Relaxed structures from a DFT study of Au on Ge's site at the perfect screw dislocation in Ge (Fd-3m)

They can include metastable forms and reference structures, such as a clean host or a free molecule. Learned potentials proposed many of the starting structures, and made any amorphous part.

The defect in the dipole's cell (AuGe575, charge -1), relaxed in r2SCAN:
576
Lattice="21.2816 -19.7002 2.0054 20.7081 19.7002 -2.014 0 0 16.0607" pbc="T T T"
Ge 30.166 10.255 -0.997
Ge 27.833 9.484 -0.77
Ge 13.862 6.899 -0.658
Ge 13.876 9.358 -0.723
Ge 25.519 6.196 -0.561
Ge 16.192 10.203 -0.582
Ge 23.176 10.287 -0.566
Ge 25.49 13.592 -0.606
Ge 18.552 6.138 -0.488
Ge 20.866 6.983 -0.477
Ge 20.858 9.443 -0.522
Ge 16.19 12.664 -0.55
Ge 23.169 12.749 -0.515
Ge 18.504 13.505 -0.473
Ge 18.584 3.68 -0.342
Ge 18.478 15.964 -0.337
Ge 20.784 16.819 -0.316
Ge 20.717 19.274 -0.059
Ge 16.448 0.377 -0.034
Ge 40.812 0.404 0
Ge 14.19 -0.478 0.05
Ge 5.834 0.478 0.084
Ge 30.067 0.551 0.287
Ge 25.752 -3.664 0.412
Ge 14.12 -2.943 0.376
Ge 5.706 2.929 0.377
Ge 36.072 3.624 0.399
Ge 33.757 2.758 0.522
Ge 28.069 -2.817 0.557
Ge 8.041 3.674 0.63
Ge 11.838 -3.876 0.67
Ge 8.032 6.154 0.738
Ge 11.832 -6.296 0.752
Ge 30.465 -6.971 0.871
Ge 31.346 6.972 0.878
Ge 10.361 9.419 1.012
Ge 31.357 9.433 0.955
Ge 9.475 -6.984 1.087
Ge 10.352 6.952 1.093
Ge 32.779 -6.17 1.23
Ge 28.993 6.28 1.215
Ge 12.699 10.19 1.237
Ge 32.776 -3.69 1.333
Ge 28.984 3.859 1.294
Ge 26.676 10.292 1.291
Ge 26.677 12.76 1.349
Ge 7.066 -2.771 1.439
Ge 12.75 2.796 1.405
Ge 15.048 6.104 1.399
Ge 17.363 9.4 1.443
Ge 24.349 9.474 1.425
Ge 15.015 13.48 1.445
Ge 22.04 6.169 1.538
Ge 17.369 6.94 1.494
Ge 24.354 7.015 1.457
Ge 19.68 10.243 1.486
Ge 19.67 12.702 1.53
Ge 21.984 13.547 1.519
Ge 4.751 -3.64 1.562
Ge 35.108 -2.94 1.587
Ge 26.705 2.921 1.587
Ge 15.07 3.641 1.552
Ge 10.754 -0.567 1.676
Ge 19.759 2.858 1.702
Ge 22.064 3.709 1.678
Ge 21.951 16.005 1.663
Ge 34.983 -0.491 1.876
Ge 26.631 0.457 1.91
Ge 17.541 -0.455 2.036
Ge 24.374 -0.399 1.993
Ge 2.29 0.436 1.982
Ge 12.972 0.367 1.966
Ge 19.841 0.404 1.982
Ge 37.301 0.373 1.982
Ge 6.971 -0.336 2.114
Ge 20.04 -16.841 2.272
Ge 22.348 -15.991 2.288
Ge 22.236 -3.701 2.305
Ge 17.6 -2.912 2.283
Ge 24.541 -2.845 2.349
Ge 22.319 -13.535 2.425
Ge 19.962 -9.462 2.446
Ge 19.957 -7.004 2.438
Ge 15.294 -3.761 2.387
Ge 37.255 2.821 2.354
Ge 4.529 3.755 2.39
Ge 17.657 -12.769 2.478
Ge 24.629 -12.68 2.51
Ge 17.648 -10.307 2.528
Ge 24.64 -10.218 2.545
Ge 15.313 -6.22 2.532
Ge 22.273 -6.159 2.452
Ge 15.334 -13.607 2.569
Ge 26.957 -6.921 2.623
Ge 10.628 -2.893 2.618
Ge 12.986 -9.499 2.742
Ge 26.957 -9.38 2.685
Ge 12.996 -7.049 2.746
Ge 29.311 -3.653 2.694
Ge 32.543 3.639 2.66
Ge 29.295 -6.127 2.815
Ge 9.194 3.01 2.764
Ge 32.539 6.109 2.803
Ge 30.095 0.595 2.929
Ge 9.101 0.6 3.048
Ge 30.181 10.266 3.024
Ge 33.984 -7.057 3.234
Ge 8.303 -6.127 3.166
Ge 30.193 3.005 3.215
Ge 11.543 6.114 3.172
Ge 8.316 -3.652 3.284
Ge 11.549 3.643 3.315
Ge 27.844 7.022 3.288
Ge 13.864 9.397 3.3
Ge 27.848 9.482 3.276
Ge 31.62 -2.894 3.362
Ge 13.869 6.93 3.365
Ge 16.19 10.213 3.434
Ge 23.171 10.278 3.448
Ge 25.486 13.58 3.396
Ge 18.544 6.129 3.526
Ge 25.522 6.204 3.461
Ge 20.861 6.976 3.534
Ge 20.854 9.435 3.491
Ge 16.182 12.672 3.466
Ge 23.167 12.739 3.497
Ge 18.497 13.516 3.545
Ge 36.282 -3.764 3.589
Ge 3.545 -2.834 3.63
Ge 16.262 2.814 3.619
Ge 25.539 3.747 3.589
Ge 38.588 -2.917 3.692
Ge 23.235 2.894 3.707
Ge 18.574 3.668 3.67
Ge 18.47 15.976 3.683
Ge 20.776 16.828 3.706
Ge 38.532 -0.461 3.932
Ge 27.968 -0.342 3.862
Ge 3.376 -0.389 3.983
Ge 21.004 -0.42 4.019
Ge 16.312 0.366 3.992
Ge 23.287 0.44 3.989
Ge 33.963 0.367 4.012
Ge 40.833 0.396 3.983
Ge 20.691 19.282 3.986
Ge 13.992 -0.495 4.101
Ge 5.633 0.468 4.065
Ge 23.513 -16.812 4.274
Ge 18.859 -16.029 4.315
Ge 18.772 -3.745 4.304
Ge 21.072 -2.875 4.28
Ge 31.748 -0.57 4.302
Ge 21.154 -12.724 4.436
Ge 21.144 -10.264 4.413
Ge 25.745 -3.641 4.424
Ge 14.12 -2.945 4.393
Ge 5.701 2.932 4.391
Ge 36.062 3.639 4.428
Ge 18.834 -13.569 4.464
Ge 25.775 -13.484 4.541
Ge 23.463 -9.421 4.535
Ge 16.495 -7.044 4.525
Ge 23.455 -6.957 4.487
Ge 18.815 -6.208 4.458
Ge 28.06 -2.776 4.541
Ge 14.159 -12.791 4.625
Ge 16.493 -9.505 4.564
Ge 25.774 -6.109 4.584
Ge 11.785 -3.691 4.647
Ge 33.745 2.797 4.569
Ge 28.109 -12.681 4.702
Ge 14.17 -10.336 4.698
Ge 28.129 -10.224 4.712
Ge 7.983 3.865 4.685
Ge 11.79 -6.171 4.755
Ge 7.988 6.286 4.768
Ge 30.469 -6.987 4.892
Ge 31.357 6.952 4.884
Ge 30.46 -9.448 4.967
Ge 10.362 9.43 5.03
Ge 31.366 9.419 4.967
Ge 9.472 -6.967 5.112
Ge 10.348 6.968 5.101
Ge 32.822 -6.303 5.228
Ge 29.042 6.153 5.244
Ge 32.827 -3.885 5.306
Ge 29.043 3.675 5.349
Ge 12.692 10.21 5.285
Ge 26.66 10.316 5.302
Ge 7.075 -2.812 5.42
Ge 15.047 6.089 5.412
Ge 24.345 9.473 5.44
Ge 26.661 12.773 5.367
Ge 12.761 2.758 5.452
Ge 17.367 6.935 5.509
Ge 24.347 7.012 5.474
Ge 17.363 9.398 5.456
Ge 19.681 10.241 5.498
Ge 19.675 12.703 5.54
Ge 15.017 13.482 5.472
Ge 21.991 13.551 5.529
Ge 4.757 -3.658 5.562
Ge 35.103 -2.954 5.598
Ge 26.71 2.927 5.602
Ge 15.078 3.621 5.57
Ge 22.032 6.171 5.552
Ge 9.07 0.553 5.69
Ge 19.752 2.855 5.713
Ge 22.058 3.712 5.689
Ge 21.962 16.012 5.672
Ge 35.174 -0.497 5.923
Ge 26.833 0.48 5.888
Ge 17.54 -0.47 6.003
Ge 6.852 -0.382 5.977
Ge 24.515 -0.386 6
Ge 37.427 0.348 6.003
Ge 2.28 0.448 6.05
Ge 19.82 0.399 5.972
Ge 12.855 0.322 6.129
Ge 20.039 -16.854 6.282
Ge 22.338 -15.983 6.296
Ge 22.252 -3.687 6.319
Ge 17.6 -2.929 6.29
Ge 20.07 -9.551 6.448
Ge 15.293 -3.773 6.405
Ge 24.565 -2.83 6.376
Ge 37.243 2.781 6.363
Ge 4.526 3.758 6.397
Ge 22.274 -13.516 6.475
Ge 17.647 -12.764 6.496
Ge 24.593 -12.655 6.543
Ge 17.715 -10.302 6.542
Ge 19.998 -7.071 6.463
Ge 15.32 -6.233 6.538
Ge 22.288 -6.145 6.476
Ge 15.332 -13.6 6.593
Ge 24.608 -10.19 6.594
Ge 26.958 -6.945 6.631
Ge 9.195 2.878 6.63
Ge 12.995 -9.503 6.731
Ge 26.952 -9.412 6.692
Ge 12.993 -7.042 6.71
Ge 29.27 -3.657 6.682
Ge 32.512 3.643 6.708
Ge 29.279 -6.129 6.82
Ge 10.631 -3.022 6.779
Ge 32.528 6.117 6.83
Ge 31.716 -0.615 6.944
Ge 30.177 10.251 7.03
Ge 10.724 -0.612 7.062
Ge 8.283 -6.125 7.19
Ge 31.622 -3.025 7.228
Ge 11.523 6.109 7.179
Ge 33.977 -7.033 7.303
Ge 8.278 -3.655 7.331
Ge 11.508 3.635 7.298
Ge 27.834 7.03 7.252
Ge 13.872 9.361 7.308
Ge 27.84 9.482 7.258
Ge 30.204 2.887 7.378
Ge 13.863 6.902 7.372
Ge 16.189 10.205 7.448
Ge 25.489 13.594 7.422
Ge 18.552 6.137 7.542
Ge 25.521 6.196 7.469
Ge 20.858 9.443 7.508
Ge 23.175 10.287 7.463
Ge 16.189 12.666 7.482
Ge 23.168 12.749 7.515
Ge 36.278 -3.761 7.603
Ge 3.565 -2.835 7.633
Ge 16.281 2.82 7.643
Ge 25.535 3.738 7.609
Ge 20.867 6.982 7.553
Ge 18.504 13.507 7.558
Ge 38.583 -2.913 7.721
Ge 23.227 2.891 7.714
Ge 18.586 3.678 7.688
Ge 18.478 15.966 7.695
Ge 20.784 16.822 7.716
Ge 33.845 0.32 7.874
Ge 38.529 -0.459 8.002
Ge 3.515 -0.383 8
Ge 20.983 -0.428 8.01
Ge 27.864 -0.365 8.02
Ge 16.451 0.372 7.996
Ge 23.282 0.434 7.955
Ge 40.811 0.404 8.033
Ge 20.717 19.278 7.973
Ge 14.192 -0.481 8.08
Ge 5.834 0.482 8.111
Ge 23.5 -16.789 8.296
Ge 18.831 -16.08 8.323
Ge 18.775 -3.767 8.314
Ge 21.069 -2.884 8.292
Ge 30.076 0.567 8.318
Ge 20.999 -12.708 8.439
Ge 25.782 -3.623 8.443
Ge 14.124 -2.946 8.405
Ge 5.704 2.932 8.397
Ge 36.062 3.618 8.434
Ge 18.77 -13.643 8.48
Ge 25.785 -13.481 8.544
Au 21.172 -10.263 8.522
Ge 16.493 -7.051 8.539
Ge 23.524 -6.885 8.498
Ge 18.821 -6.24 8.459
Ge 14.153 -12.776 8.647
Ge 16.53 -9.511 8.577
Ge 23.423 -9.303 8.552
Ge 25.823 -6.067 8.6
Ge 28.09 -2.783 8.593
Ge 33.751 2.753 8.558
Ge 14.185 -10.308 8.711
Ge 11.842 -3.879 8.699
Ge 8.039 3.678 8.657
Ge 28.104 -12.654 8.763
Ge 28.116 -10.199 8.759
Ge 11.836 -6.3 8.78
Ge 8.034 6.159 8.761
Ge 30.463 -6.968 8.903
Ge 31.351 6.971 8.91
Ge 30.458 -9.436 8.985
Ge 10.359 9.422 9.042
Ge 31.368 9.433 8.982
Ge 9.479 -6.987 9.115
Ge 10.353 6.954 9.121
Ge 28.996 6.281 9.247
Ge 32.778 -6.167 9.26
Ge 28.986 3.861 9.326
Ge 12.697 10.193 9.268
Ge 26.677 10.291 9.316
Ge 32.776 -3.687 9.364
Ge 12.751 2.796 9.434
Ge 15.049 6.104 9.428
Ge 26.677 12.761 9.376
Ge 7.066 -2.77 9.468
Ge 17.369 6.94 9.523
Ge 24.356 7.013 9.487
Ge 17.363 9.4 9.472
Ge 24.35 9.473 9.453
Ge 19.68 10.243 9.515
Ge 15.014 13.483 9.477
Ge 21.984 13.547 9.548
Ge 4.75 -3.636 9.589
Ge 35.109 -2.938 9.617
Ge 26.707 2.923 9.619
Ge 15.07 3.641 9.58
Ge 22.04 6.168 9.568
Ge 19.671 12.702 9.56
Ge 10.755 -0.568 9.704
Ge 19.76 2.854 9.731
Ge 22.066 3.707 9.708
Ge 21.951 16.005 9.693
Ge 34.983 -0.489 9.906
Ge 26.634 0.459 9.939
Ge 24.376 -0.397 10.026
Ge 12.973 0.367 9.993
Ge 19.843 0.399 10.012
Ge 37.301 0.374 10.014
Ge 2.286 0.451 10.007
Ge 17.546 -0.468 10.062
Ge 6.972 -0.334 10.14
Ge 20.032 -16.84 10.301
Ge 22.327 -15.95 10.311
Ge 22.238 -3.705 10.339
Ge 17.608 -2.93 10.302
Ge 22.269 -13.468 10.422
Ge 15.297 -3.768 10.414
Ge 24.544 -2.843 10.378
Ge 37.255 2.822 10.386
Ge 4.532 3.762 10.407
Ge 17.637 -12.771 10.51
Ge 24.595 -12.638 10.519
Ge 24.62 -10.169 10.538
Ge 19.983 -7.078 10.478
Ge 22.277 -6.164 10.475
Ge 15.324 -13.613 10.609
Ge 17.694 -10.307 10.591
Ge 20.043 -9.555 10.576
Ge 15.319 -6.227 10.553
Ge 10.629 -2.894 10.644
Ge 26.952 -9.367 10.729
Ge 26.972 -6.908 10.655
Ge 29.323 -3.645 10.726
Ge 32.539 3.641 10.693
Ge 13 -9.504 10.766
Ge 13.001 -7.053 10.774
Ge 9.196 3.011 10.79
Ge 32.538 6.11 10.84
Ge 29.306 -6.118 10.852
Ge 30.098 0.597 10.962
Ge 30.177 10.265 11.048
Ge 9.102 0.6 11.075
Ge 8.303 -6.129 11.194
Ge 30.192 3.005 11.25
Ge 11.545 6.114 11.199
Ge 33.983 -7.053 11.266
Ge 8.316 -3.653 11.312
Ge 11.549 3.643 11.344
Ge 27.843 7.022 11.318
Ge 13.866 9.397 11.328
Ge 27.845 9.482 11.303
Ge 31.628 -2.888 11.398
Ge 13.87 6.931 11.393
Ge 25.486 13.58 11.423
Ge 25.521 6.203 11.493
Ge 20.855 9.435 11.519
Ge 16.191 10.213 11.463
Ge 23.172 10.278 11.476
Ge 16.182 12.672 11.496
Ge 23.167 12.738 11.526
Ge 36.282 -3.758 11.621
Ge 16.263 2.812 11.646
Ge 25.539 3.745 11.621
Ge 18.544 6.128 11.555
Ge 20.861 6.975 11.564
Ge 18.497 13.515 11.575
Ge 38.59 -2.913 11.724
Ge 3.545 -2.831 11.656
Ge 23.234 2.894 11.739
Ge 18.574 3.667 11.699
Ge 18.471 15.975 11.714
Ge 20.777 16.826 11.737
Ge 27.969 -0.342 11.892
Ge 38.535 -0.454 11.965
Ge 3.377 -0.383 12.006
Ge 16.312 0.363 12.015
Ge 23.288 0.44 12.021
Ge 33.967 0.374 12.043
Ge 40.835 0.403 12.018
Ge 20.694 19.28 12.016
Ge 13.991 -0.496 12.129
Ge 21.005 -0.421 12.053
Ge 5.635 0.47 12.09
Ge 23.51 -16.788 12.292
Ge 18.859 -16.025 12.347
Ge 18.771 -3.743 12.332
Ge 21.073 -2.877 12.311
Ge 31.754 -0.565 12.335
Ge 14.118 -2.946 12.416
Ge 5.704 2.936 12.411
Ge 18.831 -13.564 12.491
Ge 25.781 -13.475 12.529
Ge 21.146 -12.708 12.486
Ge 23.457 -6.957 12.513
Ge 18.809 -6.207 12.463
Ge 25.746 -3.64 12.453
Ge 36.066 3.647 12.459
Ge 21.138 -10.249 12.609
Ge 16.472 -9.504 12.588
Ge 23.463 -9.421 12.568
Ge 16.491 -7.043 12.552
Ge 25.775 -6.107 12.612
Ge 28.062 -2.776 12.57
Ge 33.748 2.802 12.602
Ge 14.155 -12.789 12.661
Ge 28.113 -12.675 12.72
Ge 14.157 -10.333 12.739
Ge 28.14 -10.217 12.741
Ge 11.784 -3.692 12.675
Ge 7.986 3.865 12.711
Ge 11.788 -6.172 12.779
Ge 7.992 6.285 12.788
Ge 30.476 -6.984 12.926
Ge 31.35 6.953 12.916
Ge 30.468 -9.445 13.003
Ge 31.347 9.42 13
Ge 9.47 -6.968 13.141
Ge 10.351 6.968 13.129
Ge 10.374 9.428 13.06
Ge 32.828 -6.296 13.263
Ge 32.837 -3.876 13.341
Ge 29.037 6.152 13.277
Ge 12.7 10.209 13.316
Ge 26.659 10.317 13.33
Ge 7.075 -2.811 13.449
Ge 29.038 3.673 13.381
Ge 15.046 6.087 13.441
Ge 26.659 12.774 13.396
Ge 12.76 2.757 13.481
Ge 17.367 6.934 13.539
Ge 24.345 7.014 13.504
Ge 17.364 9.397 13.485
Ge 24.343 9.473 13.47
Ge 19.682 10.24 13.528
Ge 15.018 13.484 13.502
Ge 4.757 -3.657 13.589
Ge 35.114 -2.938 13.633
Ge 26.706 2.921 13.635
Ge 15.077 3.619 13.598
Ge 22.031 6.172 13.582
Ge 19.675 12.701 13.569
Ge 21.992 13.549 13.559
Ge 9.07 0.554 13.717
Ge 19.751 2.858 13.744
Ge 22.056 3.714 13.72
Ge 21.963 16.009 13.702
Ge 26.832 0.473 13.921
Ge 17.536 -0.46 14.029
Ge 35.186 -0.475 13.955
Ge 6.852 -0.38 14.006
Ge 24.513 -0.39 14.034
Ge 19.818 0.402 14.001
Ge 37.444 0.377 14.036
Ge 2.288 0.434 14.081
Ge 12.854 0.321 14.158
Ge 20.045 -16.844 14.311
Ge 22.351 -15.994 14.334
Ge 17.59 -2.917 14.312
Ge 15.286 -3.766 14.433
Ge 22.249 -3.691 14.354
Ge 24.56 -2.836 14.405
Ge 37.278 2.821 14.39
Ge 4.538 3.745 14.428
Ge 22.323 -13.537 14.472
Ge 17.657 -12.754 14.526
Ge 19.963 -6.995 14.496
Ge 22.281 -6.151 14.497
Ge 15.338 -13.592 14.628
Ge 24.636 -12.685 14.553
Ge 17.649 -10.293 14.584
Ge 24.639 -10.225 14.588
Ge 19.967 -9.45 14.58
Ge 15.308 -6.226 14.56
Ge 26.966 -9.417 14.726
Ge 12.983 -7.039 14.739
Ge 26.953 -6.95 14.659
Ge 29.272 -3.661 14.707
Ge 9.195 2.878 14.658
Ge 32.505 3.639 14.738
Ge 12.966 -9.499 14.758
Ge 10.63 -3.022 14.808
Ge 29.276 -6.133 14.853
Ge 32.521 6.114 14.86
Ge 31.72 -0.614 14.976
Ge 10.723 -0.611 15.093
Ge 8.281 -6.124 15.219
Ge 11.521 6.107 15.209
Ge 33.981 -7.033 15.334
Ge 31.623 -3.024 15.261
Ge 11.508 3.633 15.328
Ge 27.83 7.032 15.283
Ge 8.277 -3.654 15.361
Ge 30.195 2.877 15.409
Ge 36.281 -3.759 15.635
Ge 25.532 3.739 15.639
Ge 3.569 -2.842 15.664
Ge 16.279 2.824 15.673
Ge 23.225 2.893 15.745
Ge 38.584 -2.911 15.75
Ge 33.849 0.324 15.907
Ge 38.531 -0.457 16.033
Ge 3.519 -0.395 16.033
Ge 20.98 -0.423 16.04
Ge 23.281 0.436 15.986
Ge 27.851 -0.388 16.056
Ge 23.516 -16.81 16.326
Ge 18.756 -3.724 16.346
Ge 21.064 -2.876 16.321
Ge 18.873 -16.021 16.357
Ge 18.839 -13.563 16.503
Ge 21.155 -12.723 16.488
Ge 21.149 -10.265 16.541
Ge 23.453 -6.96 16.531
Ge 18.784 -6.18 16.487
Ge 25.804 -13.496 16.574
Ge 16.467 -9.496 16.604
Ge 23.465 -9.42 16.581
Ge 16.471 -7.034 16.569
Ge 25.774 -6.127 16.625
Ge 14.146 -12.776 16.677
Ge 14.14 -10.307 16.741
Ge 28.118 -12.663 16.792
Ge 28.132 -10.209 16.786
Ge 30.469 -9.44 17.013
